Within r2SCAN+rVV10, ferroelectric orthorhombic (Pca2_1) HfO2 with 6.25% uncompensated oxygen vacancies (per O site) (mechanically free, Hf32O60 cell, homogeneous polarization reversal along the pathway through the tetragonal polymorph) is found to have a V/N_cation at the transition state of 32.87 Å3 and a calculated band gap (at the transition state) of 0.94 eV.
layered hexagonal GaN alloyed with Sc (16.7% of the cation sublattice), flat layers imposed (in-plane cell vectors of the wurtzite phase's (0001) plane scaled by -1% biaxial strain, one special quasi-random Ga40Sc8N48 cell) was studied in r2SCAN+rVV10, where its average volume per cation equals 22.51 Å3, its c/a axial ratio equals 1.583 and its average in-plane stress (positive = tensile, negative = compressive) equals -25.0 GPa.
Within r2SCAN+rVV10, polar orthorhombic (Pca21) HfO2 (-3% biaxially strained (011) film, homogeneous polarization reversal by polar/spacer layer interchange) is found to have a V/N_cation at the transition state of 32.24 Å3 and a calculated band gap (at the transition state) of 5.15 eV.
layered hexagonal (held flat) Zn0.67Mg0.33O with Sn on 2.08% of the cation sites and compensating vacancies on 2.08% of the cation sites (stress-free, one quasi-random Zn30Mg16SnO48 cell) was studied in r2SCAN+rVV10, where its average volume per cation equals 22.36 Å3 and its c/a axial ratio equals 1.269.
Within r2SCAN+rVV10, Ce-alloyed polar Pca2₁ HfO2 with Ce on 6.25% of cation sites ((001) film, 0% biaxial strain, Hf30Ce2O64 SQS cell, homogeneous polarization switching via Pbcm with O crossing the cation planes) is found to have a V/N_cation at the transition state of 32.83 Å3 and a calculated band gap (at the transition state) of 2.38 eV.
Within r2SCAN+rVV10, HfO2:Mg (6.25 cat%) in the monoclinic P21/c phase with compensating V_O on 3.12% of sites (film constrained in plane to the (001) net of the polar phase, biaxially strained by +2%, own lowest-energy orientation, alloy modeled by one Hf30Mg2O62 SQS) is found to have an average volume per cation of 34.25 Å3 and an average in-plane stress (positive = tensile, negative = compressive) of 0.5 GPa.
Within r2SCAN+rVV10, Ba-substituted polar orthorhombic ZrO2 with Ba on 3.12% of cation sites and 1.56% of the O sites vacant to compensate it ((001) film, -1% biaxial strain, Zr31BaO63 SQS cell, homogeneous polarization switching via Pbcm with O crossing the cation planes) is found to have a V/N_cation at the transition state of 33.28 Å3 and a calculated band gap (at the transition state) of 3.92 eV.
cation-codoped polar orthorhombic HfO2 containing In (3.12% of cation sites) and Ta (3.12% of cation sites) (fully relaxed, one Hf30InTaO64 SQS, uniform shift-across (SA) switching path through Pbcm, O passing through the cation planes) was studied in r2SCAN+rVV10, where its V/N_cation at the transition state equals 32.29 Å3 and its calculated band gap (at the transition state) equals 4.36 eV.
vacancy-compensated HfO2:Y (space group P42/nmc, 6.25 at.% Y on a cation basis, 1.56% of O sites empty, dopants successively filling neighboring cation planes ⊥ b of the polar phase) (fully relaxed Hf30Y2O63 supercell) was studied in r2SCAN+rVV10 (remark: the tetragonal cell is distorted, and is tetragonal only on average), where its average volume per cation equals 33.27 Å3.
Within r2SCAN+rVV10, non-polar orthorhombic (Pbcn) HfO2 with Al on 6.25% of the cation sites, compensating vacancies on 1.56% of the O sites and uncompensated vacancies on 1.56% of the O sites (0 GPa, Hf30Al2O62 quasirandom supercell, single configuration) is found to have an average volume per cation of 35.60 Å3.
Ca-substituted polar orthorhombic Hf0.5Zr0.5O2 with Ca on 3.12% of cation sites and 1.56% of the O sites vacant to compensate it (0 GPa, Zr16Hf15CaO63 quasirandom supercell, single configuration) was studied in r2SCAN+rVV10, where its average volume per cation equals 33.68 Å3 and its mean polar off-site displacement of the anion sublattice from fluorite equals 0.274 Å.
wurtzite AlN with Mg on 8.33% of the cation sites and Ti on 8.33% of the cation sites ((0001) film at +3% biaxial strain, one quasi-random Al40Mg4Ti4N48 cell) was studied in r2SCAN+rVV10, where its average volume per cation equals 22.08 Å3, its c/a axial ratio equals 1.497, its average internal parameter u equals 0.3963 and its average in-plane stress (positive = tensile, negative = compressive) equals 11.1 GPa.
layered hexagonal (held flat) Al0.67Sc0.33N with compensating vacancies on 2.08% of the cation sites and compensating vacancies on 2.08% of the N sites (0 GPa, Al31Sc16N47 quasirandom supercell, single configuration) was studied in r2SCAN+rVV10, where its average volume per cation equals 21.90 Å3 and its c/a axial ratio equals 1.251.
Within r2SCAN+rVV10, wurtzite-structure GaN containing 16.7 at.% zinc and 16.7 at.% titanium relative to total cations ((0001) epitaxial film, +2% biaxial strain, alloy modeled by one Ga32Zn8Ti8N48 SQS) is found to have an average volume per cation of 23.70 Å3, a c/a axial ratio of 1.560, an average internal parameter u of 0.3851 and an average in-plane stress (positive = tensile, negative = compressive) of 6.9 GPa.
Within r2SCAN+rVV10, cerium-doped tetragonal-phase ZrO2 (P42/nmc), doping level 9.38% of cation sites (0 GPa, Zr29Ce3O64 quasirandom supercell, single configuration) is found to have an average volume per cation of 34.16 Å3.
Within r2SCAN+rVV10, tetragonal (P42/nmc) ZrO2 with La on 12.5% of the cation sites and compensating vacancies on 3.12% of the O sites, with the dopants clustered on neighbouring sites (fully relaxed Zr28La4O62 supercell) (remark: the tetragonal cell is distorted, and is tetragonal only on average; the atoms moved further after the cell was relaxed, which leaves some stress) is found to have an average volume per cation of 34.83 Å3.
layer-ordered B-substituted AlN (layered hexagonal, no buckling allowed, 16.7 cation% B in total, all in alternate basal planes) (fully relaxed Al40B8N48 supercell) was studied in r2SCAN+rVV10, where its average volume per cation equals 18.75 Å3 and its c/a axial ratio equals 1.319.
zinc blende ZnO with Be on 25% of the cation sites (stress-free, one quasi-random Zn36Be12O48 cell) was studied in r2SCAN+rVV10, where its average volume per cation equals 20.49 Å3.
Within r2SCAN+rVV10, the tetragonal polymorph of ZrO2 (P42/nmc) with 12.5% of its cation sites taken by Gd and 12.5% by Nb (0 GPa, Zr24Gd4Nb4O64 quasirandom supercell, single configuration) is found to have an average volume per cation of 34.27 Å3.
polar orthorhombic (Pca21) ZrO2 with Gd on 12.5% of the cation sites and F on 6.25% of the anion sites (stress-free, one quasi-random Zr28Gd4O60F4 cell) was studied in r2SCAN+rVV10, where its average volume per cation equals 34.93 Å3 and its mean polar off-site displacement of the anion sublattice from fluorite equals 0.276 Å.
Within r2SCAN+rVV10, antipolar orthorhombic Pbca HfO2 with a boron cation fraction of 6.25% and a compensating oxygen-vacancy concentration of 1.56% of O sites (0 GPa, Hf30B2O63 quasirandom supercell, single configuration) is found to have an average volume per cation of 32.86 Å3.
planar-constrained hexagonal h-GaN with 8.33% of the cations replaced by Mg and 8.33% by Zr (0 GPa, Ga40Mg4Zr4N48 quasirandom supercell, single configuration) was studied in r2SCAN+rVV10, where its average volume per cation equals 22.83 Å3 and its c/a axial ratio equals 1.386.
Within r2SCAN+rVV10, vacancy-compensated N-doped tetragonal HfO2 (P42/nmc), with N on 3.12% of anion sites and vacancies on 1.56% of O sites (fully relaxed Hf32O61N2 supercell) (remark: the tetragonal cell is distorted, and is tetragonal only on average; the atoms moved further after the cell was relaxed, which leaves some stress) is found to have an average volume per cation of 32.89 Å3.
Within r2SCAN+rVV10, layered hexagonal Al0.75Sc0.25N alloyed with Y (12.5% of the cation sublattice), flat layers imposed (0 GPa, Al30Sc12Y6N48 quasirandom supercell, single configuration) is found to have an average volume per cation of 23.01 Å3 and a c/a axial ratio of 1.257.
Within r2SCAN+rVV10, layered hexagonal Al0.83Sc0.17N alloyed with Lu (8.33% of the cation sublattice), flat layers imposed (0 GPa, Al36Sc8Lu4N48 quasirandom supercell, single configuration) is found to have an average volume per cation of 21.57 Å3 and a c/a axial ratio of 1.259.
Within r2SCAN+rVV10, ZrO2 in the polar orthorhombic Pca2_1 structure with La replacing 3.12% and Ga replacing 3.12% of the cations, charge-balanced by vacancies on 1.56% of the O sites (fully relaxed, one Zr30LaGaO63 SQS, uniform shift-across (SA) switching path through Pbcm, O passing through the cation planes) is found to have a V/N_cation at the transition state of 33.28 Å3 and a calculated band gap (at the transition state) of 3.96 eV.
Within r2SCAN+rVV10, lutetium-doped wurtzite AlN (16.7% of cation sites) (film orientation (0001), biaxial strain 0%, one Al40Lu8N48 SQS, switching path: uniform, via layered hexagonal) is found to have a V/N_cation at the transition state of 20.32 Å3, an axial ratio c/a of the saddle-point configuration of 1.423 and a calculated band gap (at the transition state) of 2.59 eV.
layer-ordered wurtzite GaN with Sc on 33.3% of cation sites, filling one basal plane after the next adjacent one (stress-free Ga32Sc16N48 supercell, coherent polarization reversal via the layered hexagonal structure) was studied in r2SCAN+rVV10, where its V/N_cation at the transition state equals 23.40 Å3, its axial ratio c/a of the saddle-point configuration equals 1.278 and its calculated band gap (at the transition state) equals 2.03 eV.
Within r2SCAN+rVV10, Ti-doped antipolar orthorhombic Pbca ZrO2 with 6.25% of the cation sites occupied by Ti (film constrained in plane to the (001) net of the polar phase, biaxially strained by +1%, own lowest-energy orientation, alloy modeled by one Zr30Ti2O64 SQS) is found to have an average volume per cation of 33.63 Å3 and an average in-plane stress (positive = tensile, negative = compressive) of 3.8 GPa.
Within r2SCAN+rVV10, zinc blende Al0.67Sc0.33N with Ti on 12.5% of the cation sites and compensating vacancies on 4.17% of the cation sites (stress-free, one quasi-random Al24Sc16Ti6N48 cell) is found to have an average volume per cation of 23.92 Å3.
scandium-doped wurtzite AlN (33.3% of cation sites) (film orientation (0001), biaxial strain -2%, one Al32Sc16N48 SQS, switching path: uniform, via layered hexagonal) was studied in r2SCAN+rVV10, where its V/N_cation at the transition state equals 20.28 Å3, its axial ratio c/a of the saddle-point configuration equals 1.434 and its calculated band gap (at the transition state) equals 1.78 eV.
Within r2SCAN+rVV10, layered hexagonal GaN alloyed with B (16.7% of the cation sublattice), flat layers imposed (in-plane cell vectors of the wurtzite phase's (0001) plane scaled by -3% biaxial strain, one special quasi-random Ga40B8N48 cell) is found to have an average volume per cation of 22.95 Å3, a c/a axial ratio of 2.007 and an average in-plane stress (positive = tensile, negative = compressive) of -13.8 GPa.